Formula; Case; Functional; Remark; Quadrupole coupling C_Q of ²H [MHz]; Field-gradient asymmetry η
low-density non-crystalline InGaZnO₄ (mass density 5.53 g/cm³); "H atom (of a hydroxyl; nearest O at 1.010 and 1.62 Å; its O has Ga at 1.89 Å (which has 4 O), In at 2.16 Å (6 O)) at interstitial H (charge -1; as a hydroxyl; nearest metals Ga at 2.3 Å, Zn at 2.6 Å, In at 2.8 Å, In at 2.8 Å and Zn at 2.9 Å)"; LAK on r2SCAN geometries; "such values missed their lab check, which had only other elements; a learned potential made the glass; it may ionize in a larger cell; metals trap two of the electrons, and in HSE06 such forms are almost never as stable as charge +1; includes a lasting rearrangement of the glass"; 0.167; 0.12